{"compound": "Cu₄ZnAl", "space_group": "Amm2, orthorhombic", "system": "(100) face", "method": "RPBE", "remark": "on the Cu2Zn side of (100), next to Cu", "barrier to splitting gaseous H2 in RPBE [eV]": 0.94, "transition-state energy for splitting H2 in RPBE [eV]": 0.94}
{"compound": "CsCuHfSe₃", "space_group": "Cmcm, orthorhombic", "method": "r²SCAN, harmonic", "lowest optical phonon at Γ (negative if imaginary) by r2SCAN [cm⁻¹]": 26, "highest phonon at Γ without the LO shift by r2SCAN [cm⁻¹]": 214, "lowest phonon among the waves that double the cell (negative if imaginary) by r2SCAN [cm⁻¹]": 16, "most imaginary phonon (negative, or 0 if there is none) by r2SCAN [cm⁻¹]": 0, "top of the phonon spectrum by r2SCAN [cm⁻¹]": 221, "mean phonon frequency by r2SCAN [cm⁻¹]": 121}
{"compound": "KYTe₂", "space_group": "R3̄m, rhombohedral", "system": "neutral tellurium vacancy defect (v_Te)", "method": "r²SCAN+rVV10", "change of the net moment by a vacancy [μB]": 0.00}
{"compound": "ZrN", "space_group": "P6₃/mmc, hexagonal", "measured": "ZrN (Fm-3m): density = 7290 kg/m³, or 7.29 g/cm³ (theoretical, fully dense); ZrN (NaCl type, Fm-3m): cohesive energy = 7.48 eV per atom", "method": "r²SCAN", "density [g/cm³]": 7.23, "cohesive energy [eV/atom]": 7.19, "states at Fermi level [per eV per atom]": 0.10}
{"compound": "Na₂Ga(SO₄)F₃", "space_group": "Pbcn, orthorhombic", "method": "r²SCAN", "volume [Å³/atom]": 12.5}
{"compound": "Sr₃AlHO₄", "space_group": "I4/mcm, tetragonal", "method": "r²SCAN+U ΔSCF, scaled to measurement", "estimated energy of Ce³⁺'s lowest 4f-5d absorption [eV]": 3.23}
{"compound": "Sn₂O₂I", "space_group": "I4/mmm, tetragonal", "method": "r²SCAN+rVV10", "density [g/cm³]": 6.74, "energy above competing phases [meV/atom]": 158, "cohesive energy [eV/atom]": 3.99, "states at Fermi level [per eV per atom]": 0.35}
{"compound": "Fe2P-type CoNiP", "system": "(202̄1) face, non-spin-polarized", "method": "r²SCAN", "work function [eV]": 4.69}
{"compound": "Mn₃Al", "space_group": "I4/mmm, tetragonal", "system": "(112) face, sites: 1", "method": "RPA, on RPBE's structures", "adsorption energy of N in the RPA [eV]": -0.20}
{"compound": "MgS", "space_group": "Cm, monoclinic", "method": "HSE", "calculated band gap [eV]": 1.46}
{"compound": "TaNb2Ge6", "space_group": "C222", "system": "slab: large", "method": "r²SCAN", "adsorption energy of H less that of Cl by r2SCAN [eV]": 1.71}
{"compound": "BaCd₂O₃", "space_group": "Immm, orthorhombic", "method": "HSE", "calculated band gap [eV]": 1.56}